Computed values

## Rh [No. 225], Ti_Rh-H_i pair, cell with 108 lattice sites, defect–defect distance 3.31 Å, 3 bridging host atoms, H 6-fold coordinated to Rh
DFT-r2SCAN results
minimum H-Rh distance: 1.94 Å